Calculated properties

compound; symmetry; method; result
C20H18N4O4; P-1; r2SCAN+rVV10; "electron effective mass along a direction 24° from [110] 0.75 mₑ; electron effective mass along a direction 10° from [1−10] 2.6 mₑ; electron effective mass at 3° from c* 23 mₑ"
trigonal Y2N; No. 164; r2SCAN+rVV10; compression modulus 84 GPa